Calculations on a neutral aluminum vacancy in huntite-type YbAl₃B₄O₁₂ (40-atom cell, from the pure elements) with r2SCAN yield an energy of formation of 14.37 eV.
Calculations on a film, in (100) orientation, of iron iridium boride FeIrB (about 8 Å thick (on the ordered crystal's own axes), with Ru for the outermost Fe) with PBEsol yield an average nearest-neighbour interatomic distance of 2.055 Å, a geometric thickness (center to center of the outermost atoms) of 7.265 Å and a separation between a replacement atom and the closest atom in the rest of the thin film of 2.084 Å.
Calculations on the (010) monoclinic Bi₂InS₄Cl surface (#12) (9.7 Å film) with mBEEF yield a conduction band minimum below the vacuum level of 4.37 eV.
Calculations on monoclinic yttrium phosphide YP₅ (#11) with r2SCAN yield a unit cell dimension a of 4.968 Å, a length of lattice vector b of 9.420 Å and a c lattice constant of 5.368 Å.
Calculations on the (11-20) rhombohedral yttrium nickel aluminum germanide YNiAl₄Ge₂ surface (#166) (10.2 Å film) with r2SCAN yield an E_surf of 1.40 J/m^2.
Calculations on the (110) tetragonal Ag₂SiAs₂ surface (#122) (14.4 Å film) with r2SCAN yield an E_surf of 0.50 J/m^2.
With PBEsol, we obtain for the (110) tetragonal intermetallic HfZrAuAg surface (#99) (7.3 Å film) a work function φ of 4.26 eV.
Calculations on A15 V₃Ir with rev-vdW-DF2 yield a DOS within ~0.4 eV of EF of 0.832 states/eV per atom.